Simulation summary

We ran DFT (r2SCAN) on Ga1 In3 La3 Zn8 (P-1) (middle pair) and found that its density of states within about 0.4 eV of the Fermi level is 0.388 states/eV per atom and its interaction energy of the pair (negative for attraction) is 0.041 eV.

We ran DFT (r2SCAN) on Ru1 Sc5 (P-1) and found that its elastic Debye temperature is 352.6 K.

We ran DFT (PBEsol) on ordered Mg0.2Zn0.8Zr (P4/mmm) and found that its elastic constant C33 is 118.6 GPa, its elastic constant C44 is 72.35 GPa, its Poisson's ratio (Hill average) is 0.321, its longitudinal speed of sound in a polycrystal is 4.911 km/s, its transverse speed of sound in a polycrystal is 2.520 km/s and its elastic Debye temperature is 317.7 K.

We ran BLYP on Nb1 Pd1 (110) (P4/mmm) (slab thickness = 5.9 Å) and found that its density of states within about 0.2 eV of the Fermi level is 0.921 states/eV per atom.

We ran HSE12s on Li2 N2 Ti1 (11-20) (P-3m1) (slab thickness = 9.1 Å) (remark: doubtful: it includes the strain energy of another functional's geometry) and found that its surface energy is 1.65 J/m2.

We ran BLYP+U on Gd1 Ge1 Pd2 Si1 (Cmcm) and found that its calculated band gap is 0.00 eV.

We ran HSE06+D3 on an atomically thin sheet of Hf3 S5 Te1 (P31m) (2-layer) and found that its calculated smallest direct gap is 2.109 eV.

When a substitutional Cd impurity at the Zn site (Cd_Zn) in Cu2 Hf3 Pt1 Zn3 (P-62m) (11.1% Cd doping) is calculated with DFT (PBEsol), the density of states within about 0.4 eV of the Fermi level is 0.689 states/eV per atom.

We ran SevenNet-0 (machine-learned potential) on Fe1 Pt6 V2 (10-10) (P-62m) (slab thickness = 6.4 Å) (remark: not the ground state) and found that its surface energy is 1.74 J/m2.

When Fe2Co5RuGa8 (I4/mmm) is calculated with DFT (r2SCAN) (remark: doubtful), the spin polarisation near the Fermi level is -13.99 %.

When Al1 Ti2 (10-10) (P-62m) (slab thickness = 4.3 Å) is calculated with r²SCAN+D3(BJ)-ATM, the density of states within about 0.2 eV of the Fermi level is 0.824 states/eV per atom.

When F6 Mg2 Sr1 (11-20) (P-31m) (slab thickness = 10.5 Å) is calculated with HSEsol, the calculated smallest direct gap is 8.182 eV.

We ran hybrid DFT (HSE06) on an atomically thin sheet of Mo2 Se3 Te3 W1 and found that its calculated widest gap near the Fermi level is 1.783 eV and its calculated gap between filled and empty levels is 1.783 eV.

We ran DFT (PBEsol) on a neutral H interstitial in SrSbAsO6 (P312) (27-atom cell, from the pure elements) and found that its formation energy is 0.86 eV.

We ran DFT (r2SCAN) on Sn substituting for In in Mg7In (Fm-3m) (1 in 8) and found that its density of states within about 0.4 eV of the Fermi level is 0.378 states/eV per atom.

When Co1 Cr1 Pt2 (I4/mmm) is calculated with SevenNet-0 (machine-learned potential) (remark: not the ground state), the shear modulus (Hill average) is 61.32 GPa, the Young's modulus (Hill average) is 165.5 GPa, the elastic constant C11 is 230.8 GPa, the elastic constant C12 is 171.3 GPa, the elastic constant C13 is 149.8 GPa and the elastic constant C33 is 246.3 GPa.

We ran DFT (r2SCAN) on Ag2 As2 Ca1 Li2 (11-20) (R-3m) (slab thickness = 11.0 Å) and found that its mean distance to the nearest neighbour is 2.643 Å, its distance between the film's outermost nuclei is 9.154 Å and its shortest distance between two atoms is 2.538 Å.

We ran DFT (LDA) on Cu1 Ir1 Ti4 (110) (P4/mmm) (slab thickness = 4.2 Å) and found that its work function is 3.78 eV.

We ran DFT (r2SCAN) on C4 Mo1 Si1 W2 (P3m1) and found that its lattice constant a is 3.129 Å and its lattice constant c is 11.44 Å.

We ran HSE12 on Co1 Cu5 Y6 (001) (Immm) (slab thickness = 7.2 Å) (remark: doubtful) and found that its density of states within about 0.2 eV of the Fermi level is 0.592 states/eV per atom.

When S substituting for O in BaCu2O4 (I41/a) (1 in 16) is calculated with hybrid DFT (HSE06) (remark: doubtful: it includes the strain energy of another functional's geometry), the substitution energy is 1.87 eV.

When a (100)-cut slab of RbO2 (rubidium hyperoxide) (ca. 10 Å thick, outermost rubidium exchanged for potassium) is calculated with DFT (r2SCAN), the density of states within about 0.2 eV of the Fermi level is 2.022 states/eV per atom.

When a neutral Sc-on-Rh antisite (Sc_Rh) (14-fold site) in Cu1 Rh4 Sc3 (R-3m) (32-atom supercell, referenced to the pure elements) is calculated with r²SCAN+SOC (remark: doubtful: it includes the strain energy of another functional's geometry), the formation energy is 1.79 eV.

When the (110) surface of Y2RuCo (Fm-3m) (7.1 Å film) is calculated with DFT (PBEsol), the work function is 3.76 eV.